According to r2SCAN, orthorhombic PtMgO<sub>2</sub> in Cmmm has a lightness in the CIE L*a*b* color space of 76, a CIE a* of 4, a yellowness (b*) of 15 and a C* (CIELAB color) of 16. At the r2SCAN level, tetragonal Sn<sub>4</sub>AuPd<sub>15</sub> in P4/mmm shows a closest Pd–Sn contact distance of 2.77 Å, a smallest palladium–palladium separation d<sub>min</sub> of 2.81 Å and a closest Pd–Au contact distance of 2.82 Å.